Formula & Symmetry & Case & Functional & Cohesive energy [eV atom⁻¹] & experiment \\
\hline
rhombohedral S & - & - & DFT-r2SCAN & 2.88 & S (Fddd): cohesive energy = 66 kcal/mol (heat of sublimation) \\
tetragonal KHF$_2$ & - & geometry optimized with r2SCAN & diffusion Monte Carlo & 3.67 & - \\
monoclinic Tl$_2$BiP$_2$S$_7$ & C2/c & - & r²SCAN+rVV10 & 3.46 & - \\
CsCdAuS2 & Cmme & - & DFT-r2SCAN & 3.10 & - \\
vacancy-ordered double perovskite Cs$_2$TeBr$_6$ & - & - & DFT-r2SCAN & 2.53 & - \\
LuAg2 & I4/mmm & - & r²SCAN+rVV10 & 3.96 & - \\
CrBr3 & R-3 & - & DFT-r2SCAN & 2.96 & cohesive energy = 2.94 eV per atom (heats of formation) \\
rhombohedral KAl$_3$(SO$_4$)$_2$(OH)$_6$ & R$\bar{3}$m & - & DFT-r2SCAN & 4.74 & - \\
half-Heusler HfPdSn & - & geometry optimized with r2SCAN & RPA & 5.21 & - \\
monoclinic NbSe$_3$ & P2$_1$/m & - & r²SCAN+rVV10 & 4.52 & - \\
hexagonal W$_5$B$_{21}$ & P6$_3$/m & - & DFT-r2SCAN & 6.74 & - \\
orthorhombic LiEuPSe$_4$ & Ama2 & - & r²SCAN+rVV10 & 3.67 & - \\
L21 Pd$_2$TiSn & - & - & r²SCAN+rVV10 & 4.95 & - \\
monoclinic La$_2$O$_2$(SO$_4$) & C2/c & - & DFT-r2SCAN & 6.05 & - \\
defect chalcopyrite ZnGa$_2$S$_4$ & I$\bar{4}$ & - & r²SCAN+rVV10 & 3.76 & - \\
orthorhombic FeSi$_2$ & - & - & r²SCAN+rVV10 & 5.16 & - \\